Within ωB97M(2)//PBE0-D3(BJ), the gas-phase reaction Al(CH3CH(CH2)CH3)2Br → Al(CH3CH(CH2)CH3)(CH3)Br + CH3CHCH2 (remark: not checked against measurements) is found to have a reaction enthalpy at 298 K of 82.0 kJ/mol.
Within ωB97M-V//ωB97X-D3(BJ), gas-phase H2O activation by RhCl(CO)2 through oxidative addition to yield RhH(OH)Cl(CO)2 (remark: this method missed its lab check on transition metals' reaction enthalpies) is found to have an enthalpy of reaction at 298 K of 32.8 kJ/mol, a reaction free energy ΔG at 100 °C and 1 bar of 88.8 kJ/mol, a reaction free energy ΔG at 200 °C and 1 bar of 103.7 kJ/mol, a reaction free energy ΔG at 300 °C and 1 bar of 118.5 kJ/mol and a reaction free energy ΔG at 400 °C and 1 bar of 133.0 kJ/mol.
Within PW6B95-D3(BJ)//ωB97X-D3(BJ), the gas-phase ligand-exchange reaction ZrF4 + BH3 → ZrHF3 + BH2F (remark: not checked against measurements) is found to have an enthalpy of reaction at 298 K of 66.6 kJ/mol.
Within CCSD(T)//PBE0-D3(BJ), the gas-phase reaction Rh(cod)Cp → RhCp + cod (cod: 1,5-cyclooctadiene) (remark: not checked against measurements) is found to have a reaction enthalpy at 298 K of 387.7 kJ/mol.